## bare NiAl(110), ordered monolayer of the thiol C4H10S (R-SH → RS* + ½ H2, R = butyl), 3.46 molecules per nm², 2 per cell
BEEF-vdW on rev-vdW-DF2 geometries results
remark: not checked against measurements
average reaction energy per adsorbate (uncoated surface and gas as reference, negative = favourable): -1.00 eV
work function of the unfunctionalized surface: 4.89 eV

## clean Mo(110), ordered monolayer of the phosphonic acid C6H2F5O3P (R-PO(OH)2 → RPO3H* + ½ H2, R = pentafluorophenyl), 4.09 molecules per nm², 2 per cell
optB88-vdW on rev-vdW-DF2 geometries results
remark: not checked against measurements
average reaction energy per adsorbate (uncoated surface and gas as reference, negative = favourable): -3.53 eV

## bare Ru(0001), ordered monolayer of the sulfonic acid C6H6O3S (R-SO3H → RSO3* + ½ H2, R = phenyl), 3.97 molecules per nm², 2 per cell
BEEF-vdW on rev-vdW-DF2 geometries results
remark: not checked against measurements
average reaction energy per adsorbate (uncoated surface and gas as reference, negative = favourable): -1.69 eV
work function of the unfunctionalized surface: 5.24 eV

## clean Co(0001), ordered monolayer of the carboxylic acid C13H10O2 (R-COOH → RCOO* + ½ H2, R = biphenyl-4-yl), 3.17 molecules per nm², 1 per cell
rev-vdW-DF2 results
remark: not checked against measurements
average reaction energy per adsorbate (uncoated surface and gas as reference, negative = favourable): -1.56 eV
areal reaction energy ΔE/A (uncoated surface and gas as reference, ΔE < 0 favorable): -5.0 eV/nm²
work function of the unfunctionalized surface: 5.23 eV

## unpassivated (110) face of rutile-structured TiO₂, ordered monolayer of the phosphonic acid C11H25O3P (R-PO(OH)2 → RPO3H* + H*, R = undecyl, H* on a surface anion), 5.23 molecules per nm², 2 per cell
optB88-vdW on rev-vdW-DF2 geometries results
remark: not checked against measurements; sensitive to the slab's thickness; not every molecule is bonded to the surface; protons moved, so the layer isn't quite the equation's product
average reaction energy per adsorbate (uncoated surface and gas as reference, negative = favourable): -3.23 eV

## clean wz-ZnO(10-10) surface, ordered monolayer of the thiol C7H8S (R-SH → RS* + H*, R = benzyl, H* on a surface anion), 2.39 molecules per nm², 2 per cell
optB88-vdW on rev-vdW-DF2 geometries results
remark: not checked against measurements
average reaction energy per adsorbate (uncoated surface and gas as reference, negative = favourable): -2.65 eV

## bare Re(0001), ordered monolayer of the thiol C8H18S (R-SH → RS* + ½ H2, R = octyl), 3.81 molecules per nm², 1 per cell
rev-vdW-DF2 results
remark: not checked against measurements
average reaction energy per adsorbate (uncoated surface and gas as reference, negative = favourable): -2.75 eV
areal reaction energy ΔE/A (uncoated surface and gas as reference, ΔE < 0 favorable): -10.5 eV/nm²
work function of the unfunctionalized surface: 5.29 eV

## bare tetragonal W2N(001), of the β-Mo2N type, ordered monolayer of the carboxylic acid C19H38O2 (R-COOH → RCOO* + ½ H2, R = octadecyl), 5.46 molecules per nm², 1 per cell
r2SCAN+rVV10 on rev-vdW-DF2 geometries results
remark: not checked against measurements; the uncoated surface has a lower, rebuilt form
average reaction energy per adsorbate (uncoated surface and gas as reference, negative = favourable): -4.56 eV

## unmodified MgO (100) surface, ordered monolayer of the alcohol C18H38O (R-OH → RO* + H*, R = octadecyl, H* on a surface anion), 3.79 molecules per nm², 1 per cell
r2SCAN+rVV10 on rev-vdW-DF2 geometries results
remark: not checked against measurements; protons moved, so the layer isn't quite the equation's product
average reaction energy per adsorbate (uncoated surface and gas as reference, negative = favourable): -2.20 eV

## hexagonal 4H-SiC(0001) with one OH per top-layer Si, ordered monolayer of the silanetriol C11H26O4Si (O-H* + R-Si(OH)3 → O-Si(OH)2R* + H2O, R = 11-hydroxyundecyl), 4.88 molecules per nm², 2 per cell
optB88-vdW on rev-vdW-DF2 geometries results
remark: not checked against measurements; on the hexagonally stacked one of this polytype's two terraces; the silanes aren't cross-linked
average reaction energy per adsorbate (uncoated surface and gas as reference, negative = favourable): -1.21 eV

## clean Al(111), ordered monolayer of the carboxylic acid C12H24O2 (R-COOH → RCOO* + ½ H2, R = undecyl), 4.15 molecules per nm², 2 per cell
optB88-vdW on rev-vdW-DF2 geometries results
remark: not checked against measurements; a thicker slab binds a little more weakly
average reaction energy per adsorbate (uncoated surface and gas as reference, negative = favourable): -3.12 eV

## bare WC(0001), ending in W, ordered monolayer of the thiol C18H38S (R-SH → RS* + ½ H2, R = octadecyl), 4.55 molecules per nm², 1 per cell
r2SCAN+rVV10 on rev-vdW-DF2 geometries results
remark: not checked against measurements
average reaction energy per adsorbate (uncoated surface and gas as reference, negative = favourable): -4.12 eV
work function of the unfunctionalized surface: 5.15 eV

## bare (001)-oriented monoclinic ZrO₂ surface, ordered monolayer of C6H6O (R-OH → RO* + H*, R = phenyl, H* on a surface anion), 3.73 molecules per nm², 1 per cell
r2SCAN+rVV10 on rev-vdW-DF2 geometries results
remark: not checked against measurements; the surface may rebuild to a lower form
average reaction energy per adsorbate (uncoated surface and gas as reference, negative = favourable): -2.31 eV

## pristine (010) surface of β-Ga₂O₃, ordered monolayer of the carboxylic acid C7H6O2 (R-COOH → RCOO* + H*, R = phenyl, H* on a surface anion), 1.46 molecules per nm², 1 per cell
BEEF-vdW on rev-vdW-DF2 geometries results
remark: not checked against measurements; the uncoated surface has a lower, rebuilt form
average reaction energy per adsorbate (uncoated surface and gas as reference, negative = favourable): -2.86 eV

## bare Ti(0001), ordered monolayer of the thiol C4H10S (R-SH → RS* + ½ H2, R = butyl), 3.85 molecules per nm², 2 per cell
BEEF-vdW on rev-vdW-DF2 geometries results
remark: not checked against measurements; r2SCAN+rVV10's magnetism here may be an artefact; without spin, though the layer may be magnetic
average reaction energy per adsorbate (uncoated surface and gas as reference, negative = favourable): -2.75 eV

## bare Pt(111), ordered monolayer of the phosphonic acid C10H6F17O3P (R-PO(OH)2 → RPO3* + H2, R = 1H,1H,2H,2H-perfluorodecyl), 2.5 molecules per nm², 1 per cell
optB88-vdW on rev-vdW-DF2 geometries results
remark: not checked against measurements
average reaction energy per adsorbate (uncoated surface and gas as reference, negative = favourable): -0.87 eV

## unmodified GaN (10-10) surface, ordered monolayer of the phosphonic acid C6H7O3P (R-PO(OH)2 → RPO3H* + H*, R = phenyl, H* on a surface anion), 2.43 molecules per nm², 2 per cell
optB88-vdW on rev-vdW-DF2 geometries results
remark: not checked against measurements; protons moved, so the layer isn't quite the equation's product
average reaction energy per adsorbate (uncoated surface and gas as reference, negative = favourable): -5.53 eV

## unmodified AlN (10-10) surface, ordered monolayer of the amine C18H39N (R-NH2 → RNH2*, R = octadecyl), 4.32 molecules per nm², 2 per cell
r2SCAN+rVV10 on rev-vdW-DF2 geometries results
remark: not checked against measurements; protons moved, so the layer isn't quite the equation's product
average reaction energy per adsorbate (uncoated surface and gas as reference, negative = favourable): -4.05 eV

## bare Cu(100), ordered monolayer of the carboxylic acid C7HF5O2 (R-COOH → RCOO* + ½ H2, R = pentafluorophenyl), 2.63 molecules per nm², 1 per cell
r2SCAN+rVV10 on rev-vdW-DF2 geometries results
remark: not checked against measurements
average reaction energy per adsorbate (uncoated surface and gas as reference, negative = favourable): -1.73 eV
work function of the unfunctionalized surface: 4.67 eV

## unpassivated (110) face of rutile-structured SnO₂, ordered monolayer of the amine C8H19N (R-NH2 → RNH2*, R = octyl), 4.66 molecules per nm², 2 per cell
rev-vdW-DF2 results
remark: not checked against measurements; sensitive to the slab's thickness; not every molecule is bonded to the surface
average reaction energy per adsorbate (uncoated surface and gas as reference, negative = favourable): -1.87 eV
areal reaction energy ΔE/A (uncoated surface and gas as reference, ΔE < 0 favorable): -8.7 eV/nm²

## bare CoSi2(111), ending in a Si-Co-Si trilayer, ordered monolayer of the phosphonic acid C8H19O3P (R-PO(OH)2 → RPO3H* + ½ H2, R = octyl), 4.1 molecules per nm², 2 per cell
BEEF-vdW on rev-vdW-DF2 geometries results
remark: not checked against measurements; a packing that reacted further is lower, so the layer may not last; a proton has passed between the heads, so the equation gives their average form; includes a rearrangement of the surface
average reaction energy per adsorbate (uncoated surface and gas as reference, negative = favourable): -2.11 eV

## clean Pd(111), ordered monolayer of the carboxylic acid C9H18O2 (R-COOH → RCOO* + ½ H2, R = octyl), 5.09 molecules per nm², 1 per cell
rev-vdW-DF2 results
remark: not checked against measurements; r2SCAN+rVV10's magnetism here may be an artefact
average reaction energy per adsorbate (uncoated surface and gas as reference, negative = favourable): -0.85 eV
areal reaction energy ΔE/A (uncoated surface and gas as reference, ΔE < 0 favorable): -4.3 eV/nm²
work function of the unfunctionalized surface: 5.57 eV

## bare tetragonal SrTiO3(001), TiO2-ended, ordered monolayer of the phosphonic acid C6H7O3P (R-PO(OH)2 → RPO3H* + H*, R = phenyl, H* on a surface anion), 2.2 molecules per nm², 2 per cell
rev-vdW-DF2 results
remark: not checked against measurements
average reaction energy per adsorbate (uncoated surface and gas as reference, negative = favourable): -3.31 eV
areal reaction energy ΔE/A (uncoated surface and gas as reference, ΔE < 0 favorable): -7.3 eV/nm²

## unmodified TiC (100) surface, ordered monolayer of the phosphonic acid C6H7O3P (R-PO(OH)2 → RPO3H* + ½ H2, R = phenyl), 3.57 molecules per nm², 1 per cell
r2SCAN+rVV10 on rev-vdW-DF2 geometries results
remark: not checked against measurements
average reaction energy per adsorbate (uncoated surface and gas as reference, negative = favourable): -2.25 eV
work function of the unfunctionalized surface: 4.57 eV